| Compound | System | Method | Remark | Result |
|---|---|---|---|---|
| first transition state in the aqueous cleavage of the Ta-N bond of TaO(OH)2-NHTaO(OH)2 (a cluster model of the oxidised surface of a nitride of Ta) by F⁻ | 3 further explicit waters, etchant at 1 mol/L, a path on which the metal first binds the new group; at this point: Ta-F forms | ωB97M-V/SMD//B3LYP-D4 | - | Ta-N WBO (bond to leaving group) 0.46; IAO charge on the central Ta atom 1.91 e; charge of the departing N atom in the intrinsic atomic orbital basis -0.97 e; Ta-F WBO (bond being formed) 0.09 |
| the aqueous cleavage of the Ge-Si bond of GeH(SiH3)(OH)-SiH3 (a cluster model of SiGe) by F⁻ with NH4⁺ | 3 further explicit waters, etchant at 1 mol/L, its parts already together, direct path with no adduct | ωB97M-V/C-PCM//B3LYP-D4 | this method missed its lab check; the change with temperature is unreliable; rough, as its top isn't a saddle; ωB97M-V's barriers for Ge and SiGe are far above those from measured etch rates | log10 of the reaction rate per bond in 1/s from the Eyring equation at 80 °C with the preassociated etchant complex at 1 M -8.0 |
| an O vacancy near the interface of Al-doped HfO2/SiO2 on Si(001) | 0.8 Å into the amorphous SiO2 from interface 2, the first interface of SiO2 with HfO2, total charge 0, reaction: Si-Si + a free H atom → Si• + H-Si, or a bridge of H | HISS + transition-state theory with a kT/h prefactor | one path at one site in one model; may include a change elsewhere in the stack; not checked against measurements | decadic logarithm of the ZPVE-corrected rate constant of the reverse reaction in s⁻¹ at 125 °C 3.1; decadic logarithm of the ZPVE-corrected rate constant of the reverse reaction in s⁻¹ at 400 °C 7.4 |
| the aqueous conversion of [Ca(C2H3O2)(OH)(H2O)4] (capped octahedral, singlet, ligand bound by 2 carboxyl O) to [Ca(C2H3O2)(OH)(H2O)4] (octahedral, singlet, ligand bound by 1 carboxyl O) | ligand, in any protonation state: acetate | ωB97M-V/SMD//B3LYP-D4 with 12 explicit outer waters and a learned potential's vibrations | not checked against measurements; unsure by about 10 kJ/mol | standard ΔG at 25 °C 0.0 kJ/mol |